Computed values

| Crystal | Symmetry | Functional | Result |
|---|---|---|---|
| CuAsTe | Pnma, orthorhombic | r2SCAN+rVV10 | ratio of the second-largest to the largest principal plasma energy 0.90; solar absorptivity of a planar surface 59 %; daylight transmittance at a film thickness of 10 nm 34 %; plasmonic figure of merit −ε′/ε″ at 633 nm 0.00; spectral reflectance at 633 nm 40 %; variation of reflectance R with polarisation at 633 nm 5 points |
| TlSm2H2 | I4/mmm, tetragonal | r2SCAN | ratio of the second-largest to the largest principal plasma energy 1; solar absorptivity of a planar surface 50 %; daylight transmittance at a film thickness of 200 nm 0.00 %; plasmonic figure of merit −ε′/ε″ at 555 nm 0.00; spectral reflectance at 555 nm 50 %; variation of reflectance R with polarisation at 555 nm 3 points |
| In3Se4 | R-3m, rhombohedral | r2SCAN | ratio of the second-largest to the largest principal plasma energy 1; solar absorptivity of a planar surface 61 %; daylight transmittance at a film thickness of 10 nm 53 %; plasmonic figure of merit −ε′/ε″ at 633 nm 0.00; spectral reflectance at 633 nm 28 %; variation of reflectance R with polarisation at 633 nm 4 points |
| La3Co2TlSn6 | Cmmm | r2SCAN+rVV10 | ratio of the second-largest to the largest principal plasma energy 0.93; solar absorptivity of a planar surface 45 %; daylight transmittance at a film thickness of 10 nm 24 %; plasmonic figure of merit −ε′/ε″ at 1064 nm 0.00; spectral reflectance at 1064 nm 57 %; variation of reflectance R with polarisation at 1064 nm 2 points |
| Bi4Zn2Sr3 | C2/m, monoclinic | r2SCAN | ratio of the second-largest to the largest principal plasma energy 0.79; solar absorptivity of a planar surface 60 %; daylight transmittance at a film thickness of 10 nm 26 %; plasmonic figure of merit −ε′/ε″ at 633 nm 0.00; spectral reflectance at 633 nm 43 %; variation of reflectance R with polarisation at 633 nm 11 points |
| Hf2Se | Pnnm, orthorhombic | r2SCAN | ratio of the second-largest to the largest principal plasma energy 0.51; solar absorptivity of a planar surface 46 %; daylight transmittance at a film thickness of 10 nm 23 %; plasmonic figure of merit −ε′/ε″ at 633 nm 0.00; spectral reflectance at 633 nm 51 %; variation of reflectance R with polarisation at 633 nm 4 points |